| Compound | Symmetry | Case | Method | Remark | Result |
|---|---|---|---|---|---|
| HfZrO4 | Cmmm | interstitial W, with the pure elements as reservoirs | HSE06 | a lower state may be missing; a hybrid suits this metal reservoir poorly; not checked against measurements | defect formation energy E^f for a mid-gap Fermi level 2.56 eV; stable charge state q at midgap E_F 4 e; E_f(q = +5, E_F = E_VBM) -10.62 eV; E_f(q = +4, E_F = E_VBM) -8.08 eV; E_f(q = +3, E_F = E_VBM) -5.14 eV; E_f(q = +2, E_F = E_VBM) -1.97 eV |
| α-quartz GeO2 | P3121 | point defect B(Ge), using elemental reference phases for the atomic chemical potentials | HSE06 | not checked against measurements | defect formation energy E^f for a mid-gap Fermi level 0.12 eV; stable charge state q at midgap E_F -1 e; E_f(q = +1, E_F = E_VBM) 0.11 eV; E_f(q = 0, E_F = E_VBM) 0.91 eV; E_f(q = -1, E_F = E_VBM) 3.04 eV |
| zinc blende AlP | - | point defect Si(Al), using elemental reference phases for the atomic chemical potentials | HSE06 | not checked against measurements | defect formation energy E^f for a mid-gap Fermi level 1.03 eV; stable charge state q at midgap E_F 1 e; E_f(q = +1, E_F = E_VBM) -0.11 eV |
| polar orthorhombic ZrO2 | - | point defect Mo(Zr), using elemental reference phases for the atomic chemical potentials | r2SCAN with HSE06 band edges | not checked against measurements | defect formation energy E^f for a mid-gap Fermi level 5.67 eV; stable charge state q at midgap E_F 0.00 e |
| bixbyite Y2O3 | - | point defect Hf(Y), 24d site, coordinated by 6 O at 2.28 Å on average, elemental reservoirs | r2SCAN with HSE06 band edges | a lower state may be missing; not checked against measurements | defect formation energy E^f for a mid-gap Fermi level -0.56 eV; stable charge state q at midgap E_F 1 e |
| In4AsP3 | P-43m | point defect Ta(i), chemically ordered alloy, elemental reservoirs (Δμ_i = 0 for all species) | rev-vdW-DF2 with HSE06 band edges | a lower state may be missing; not checked against measurements | defect formation energy E^f for a mid-gap Fermi level 3.40 eV; stable charge state q at midgap E_F 2 e |
| rutile SnO2 | P42/mnm | interstitial F, with the pure elements as reservoirs | HSE06 | a lower state may be missing; the guest may have taken a host atom's site; not checked against measurements | defect formation energy E^f for a mid-gap Fermi level 0.67 eV; stable charge state q at midgap E_F 1 e; E_f(q = +1, E_F = E_VBM) -0.76 eV |
| YAl3N4 | Cm | point defect P(Al), atomically ordered alloy, substitution at the 2a Wyckoff site, 4 neighbouring N atoms, average site–N distance 1.96 Å, atoms exchanged with the pure elements | r2SCAN with HSE06 band edges | not checked against measurements | defect formation energy E^f for a mid-gap Fermi level 1.98 eV; stable charge state q at midgap E_F 2 e |
| AlN | - | point defect Ni(i), using elemental reference phases for the atomic chemical potentials | rev-vdW-DF2 with HSE06 band edges | a lower state may be missing; not checked against measurements | defect formation energy E^f for a mid-gap Fermi level 5.15 eV; stable charge state q at midgap E_F 0.00 e |
| LiNbO3-type LiTaO3 | - | point defect Sn(Ta), using elemental reference phases for the atomic chemical potentials | HSE06 | a hybrid suits this metal reservoir poorly; not checked against measurements | defect formation energy E^f for a mid-gap Fermi level 5.54 eV; stable charge state q at midgap E_F -1 e; E_f(q = +3, E_F = E_VBM) 4.05 eV; E_f(q = -1, E_F = E_VBM) 8.29 eV |
| ZnO | - | point defect Ge(Zn), using elemental reference phases for the atomic chemical potentials | HSE06 | not checked against measurements | defect formation energy E^f for a mid-gap Fermi level -1.25 eV; stable charge state q at midgap E_F 2 e; E_f(q = +2, E_F = E_VBM) -3.80 eV |
| GeSi3 | P-4m2 | vanadium (V, which isn't a vacancy) on Si's site, an ordered alloy, on the 2g site with 2 Si + 2 Ge neighbours at a mean 2.38 Å, with the pure elements as reservoirs | r2SCAN with HSE06 band edges | not checked against measurements | defect formation energy E^f for a mid-gap Fermi level 2.18 eV; stable charge state q at midgap E_F -1 e |
| ferroelectric orthorhombic HfO2 | - | point defect Ru(i), under the most favourable growth conditions for the dopant, Δμ_Ru = 0 eV relative to the elemental phase | r2SCAN with HSE06 band edges | a lower state may be missing; not checked against measurements | defect formation energy E^f for a mid-gap Fermi level 5.29 eV |
| h-BN | P63/mmc | interstitial Ti, with the pure elements as reservoirs | HSE06 | a lower state may be missing; a hybrid suits this metal reservoir poorly; not checked against measurements | defect formation energy E^f for a mid-gap Fermi level 2.33 eV; stable charge state q at midgap E_F 1 e; E_f(q = +2, E_F = E_VBM) -2.04 eV; E_f(q = +1, E_F = E_VBM) -0.42 eV; E_f(q = 0, E_F = E_VBM) 3.53 eV; E_f(q = -1, E_F = E_VBM) 8.33 eV |
| C | Fd-3m | interstitial Cl, with the pure elements as reservoirs | HSE06 | a lower state may be missing; not checked against measurements | defect formation energy E^f for a mid-gap Fermi level 21.62 eV; stable charge state q at midgap E_F 0.00 e; E_f(q = +1, E_F = E_VBM) 19.70 eV; E_f(q = 0, E_F = E_VBM) 21.62 eV; E_f(q = -1, E_F = E_VBM) 24.66 eV |
| quartz (SiO2) | P3221 | point defect F(i), using elemental reference phases for the atomic chemical potentials | rev-vdW-DF2 with HSE06 band edges | a lower state may be missing; not checked against measurements | defect formation energy E^f for a mid-gap Fermi level -1.08 eV; stable charge state q at midgap E_F -1 e |
| 3R-MoS2 | - | point defect Ni(i), using elemental reference phases for the atomic chemical potentials | rev-vdW-DF2 with HSE06 band edges | a lower state may be missing; not checked against measurements | defect formation energy E^f for a mid-gap Fermi level 0.44 eV; stable charge state q at midgap E_F 0.00 e |
| ScAl7N8 | Cm | point defect Ba(Sc), chemically ordered alloy, elemental reservoirs (Δμ_i = 0 for all species) | HSE06 | a hybrid suits this metal reservoir poorly; not checked against measurements | defect formation energy E^f for a mid-gap Fermi level 7.23 eV; stable charge state q at midgap E_F -1 e; E_f(q = +2, E_F = E_VBM) 6.11 eV; E_f(q = +1, E_F = E_VBM) 6.78 eV; E_f(q = 0, E_F = E_VBM) 8.04 eV; E_f(q = -1, E_F = E_VBM) 9.92 eV |
| Y3Al5O12 garnet | - | point defect W(Y), using elemental reference phases for the atomic chemical potentials | rev-vdW-DF2 with HSE06 band edges | not checked against measurements | defect formation energy E^f for a mid-gap Fermi level 6.73 eV; stable charge state q at midgap E_F 2 e |
| bixbyite In2O3 | - | point defect Bi(In), 24d site, coordinated by 6 O at 2.19 Å on average, elemental reservoirs | HSE06 | not checked against measurements | defect formation energy E^f for a mid-gap Fermi level 1.16 eV; stable charge state q at midgap E_F 2 e; E_f(q = +2, E_F = E_VBM) -1.45 eV; E_f(q = +1, E_F = E_VBM) 0.21 eV; E_f(q = 0, E_F = E_VBM) 1.96 eV |
| GaN | - | point defect Pb(Ga), using elemental reference phases for the atomic chemical potentials | rev-vdW-DF2 with HSE06 band edges | not checked against measurements | defect formation energy E^f for a mid-gap Fermi level 3.67 eV; stable charge state q at midgap E_F 1 e |
| ferroelectric LiNbO3 | R3c | point defect Ga(Li), using elemental reference phases for the atomic chemical potentials | r2SCAN with HSE06 band edges | not checked against measurements | defect formation energy E^f for a mid-gap Fermi level -0.46 eV; stable charge state q at midgap E_F 2 e |
| ceria (CeO2) | Fm-3m | point defect Sc(Ce), using elemental reference phases for the atomic chemical potentials | r2SCAN with HSE06 band edges | not checked against measurements | defect formation energy E^f for a mid-gap Fermi level 2.47 eV; stable charge state q at midgap E_F -1 e |
| In3AlAs4 | P-43m | point defect P(In), chemically ordered alloy, elemental reservoirs (Δμ_i = 0 for all species) | rev-vdW-DF2 with HSE06 band edges | not checked against measurements | defect formation energy E^f for a mid-gap Fermi level 1.64 eV; stable charge state q at midgap E_F 2 e |
| wurtzite CdSe | P63mc | point defect Ti(Cd), using elemental reference phases for the atomic chemical potentials | r2SCAN+rVV10 with HSE06 band edges | not checked against measurements | defect formation energy E^f for a mid-gap Fermi level -0.87 eV; stable charge state q at midgap E_F 1 e |
| GaAl7N8 | Cm | point defect W(Al), ordered alloy, 4b site with 4 N nearest neighbors at an average distance of 1.89 Å, chemical potentials set to those of the pure elements | r2SCAN with HSE06 band edges | not checked against measurements | defect formation energy E^f for a mid-gap Fermi level 5.20 eV; stable charge state q at midgap E_F 1 e |
| zinc blende GeSi | - | point defect Co(Si), using elemental reference phases for the atomic chemical potentials | r2SCAN with HSE06 band edges | not checked against measurements | defect formation energy E^f for a mid-gap Fermi level 1.76 eV; stable charge state q at midgap E_F -1 e |
| alpha-AlF3 | R-3c | point defect Cr(Al), using elemental reference phases for the atomic chemical potentials | r2SCAN with HSE06 band edges | not checked against measurements | defect formation energy E^f for a mid-gap Fermi level 3.17 eV; stable charge state q at midgap E_F 0.00 e |
| Dy2O3 | Ia-3 | P on O's site, with the pure elements as reservoirs | rev-vdW-DF2 with HSE06 band edges | the guest's 4f shell is frozen; not checked against measurements | defect formation energy E^f for a mid-gap Fermi level 6.62 eV; stable charge state q at midgap E_F 1 e |
| alpha-Si3N4 | - | point defect Bi(Si), 6c Wyckoff site, 4 N neighbors at an average of 1.74 Å, chemical potentials referenced to the elemental phases (Δμ_i = 0) | HSE06 | not checked against measurements | defect formation energy E^f for a mid-gap Fermi level 7.36 eV; stable charge state q at midgap E_F -1 e; E_f(q = +1, E_F = E_VBM) 6.12 eV; E_f(q = -1, E_F = E_VBM) 10.43 eV; E_f(q = -3, E_F = E_VBM) 21.14 eV |
| 3C-SiC | F-43m | Cr on C's site, with the pure elements as reservoirs | rev-vdW-DF2 with HSE06 band edges | not checked against measurements | defect formation energy E^f for a mid-gap Fermi level 5.51 eV; stable charge state q at midgap E_F 1 e |
| zinc-blende GaAs | F-43m | Hf on Ga's site, with the pure elements as reservoirs | HSE06 | a hybrid suits this metal reservoir poorly; not checked against measurements | defect formation energy E^f for a mid-gap Fermi level 0.74 eV; stable charge state q at midgap E_F 1 e; E_f(q = +1, E_F = E_VBM) 0.06 eV; E_f(q = 0, E_F = E_VBM) 1.36 eV |